formula, symmetry, method, energy of formation [eV/atom]
Zn11Mg6As2Te14, Fmm2, r2SCAN, -0.65
ordered W0.5Mo0.5S2, Pnma, r2SCAN, -0.94
Sr2P, R-3m, r2SCAN, -1.02
Mn2Hg29Li4Se32, Cmm2, r2SCAN+rVV10, -0.34